Au5SiSb (P4/mmm) | DFT-r2SCAN | formation energy from the elements 0.1 eV per atom